Computed values

When Fe3Ni (space group P2/m, no. 10) is calculated with BEEF-vdW, the V/N is 11.7 Å3/atom. We ran SevenNet-0 (machine-learned potential) on Na2Nb2SeS5 (space group Cm, no. 8) and found that its V/N is 20.3 Å3/atom.